compound	symmetry	functional	volume per atom [A^3/atom]
AgSrSi2	Cmcm, #63	DFT (r2SCAN)	21.2
In2Au2SrBa	P-3m1, #164	DFT (r2SCAN)	29.2
Co5Fe6WY	Imm2, #44	DFT (r2SCAN)	13.1
CoMn3Hf2	R-3m, #166	DFT (r2SCAN)	15.3